Simulation summary

Calculations on a Ga atom (bonded to 4 O at 1.82 to 1.89 Å) (the higher in coupling of 2 such) in amorphous 2:2:1 indium-gallium-zinc oxide (pristine structure from quench run 4) with DFT-r2SCAN (remark: such values missed their lab check; a learned potential made the glass) yield a ⁷¹Ga quadrupolar coupling constant C_Q of 24.8 MHz and an electric-field-gradient (EFG) asymmetry η of 0.60.
With LAK on r2SCAN geometries, we obtain for a Ga atom (bonded to 4 O; 3.80 Å from the defect) at an O vacancy (charge +2; the missing O was bonded to 1 In and 2 Ga; nearest metals Ga at 1.8 Å, Ga at 2.2 Å, In at 2.7 Å, Ga at 3.5 Å and Ga at 3.5 Å) in amorphous In-Ga oxide (In:Ga = 1:2) (remark: such values missed their lab check; a learned potential made the glass; includes a lasting rearrangement of the glass) a ⁷¹Ga quadrupolar coupling constant C_Q of 15.5 MHz.